| crystal | symmetry | theory | remark | energy of mixing from NiC2N2S2 and NiC2N2Se2 in the C2/m structure [meV/atom] |
|---|---|---|---|---|
| NiC2N2SeS | Cm | PBEsol+SOC | doubtful: it includes the strain energy of another functional's geometry | 2.214 |